First-principles data

In2SeS (space group #8), +2% uniaxial strain along [010], other dimensions held / HSE06+D3(BJ) / calculated direct gap E_g,dir 2.057 eV
Ca3SiF2 (space group #63) / r2SCAN+rVV10 / calculated direct gap E_g,dir 1.379 eV
TiPt2O6 (space group #162) / HSE06 / calculated direct gap E_g,dir 2.375 eV
yttrium scandate (space group #194) / HSE06 / calculated direct gap E_g,dir 4.921 eV